Simulation summary

compound	symmetry	functional	remark	result
In7Sb2 (indium antimonide)	P-31m	PET-OMat-S (machine-learned potential)	-	volume 27.9 Å³/atom
niobium	Fd-3m	DFT-LDA	-	density of states within about 0.2 eV of the Fermi level 0.955 states/eV per atom; energy relative to the bcc structure 188.1 meV/atom
Ag2ZnSiSSe3	Cm	DFT (PBEsol)	-	lowest optical phonon at the zone centre (negative if imaginary) 39.92 cm⁻¹
Mo8SiGe3	P422	r2SCAN meta-GGA	-	computed band gap 0.00 eV
CrAlS3	Cmc21	HSE06 hybrid DFT	-	magnetic moment 0.60 μB/atom
HfZrCB	P4/mmm	DFT (PBEsol)	-	bulk modulus 207 GPa
CsCu2BiCl6 (cesium copper bismuth chloride)	R-3	EV93	doubtful	hole mass (harmonic mean over directions) 3.712 m_e
HfAuAgZn	F-43m	HSE06 hybrid DFT	-	volume 17.6 Å³/atom